Simulation summary

1. hydrogen-passivated Si(111) surface with one H per outermost Si atom, Cl atom (in ClOS; bonded to S) of reacted SOCl2 (split into ClOS (on Si) and Cl (on Si)), coverage = 0.87/nm2: r2SCAN ΔSCF on r2SCAN+rVV10 geometries (remark: not checked against measurements; other products may be lower) Cl 2p3/2 binding-energy shift excluding final-state relaxation, relative to Cl bound to S in gaseous SOCl2 -0.38 eV
2. bare TiN(100), Cl atom (bonded to Mo, and to Ti of the surface; one of 3 alike) of intact adsorbed MoOCl4, coverage 0.86 per nm²: r2SCAN ΔSCF on r2SCAN+rVV10 geometries (remark: not checked against measurements; partly dissociated, with a bond stretched by over 18%; may be in another magnetic state) Cl 2p3/2 BE shift, initial-state part (adsorbate-free surface WF added, reference: Cl bonded to Mo in gas-phase MoOCl4) -2.34 eV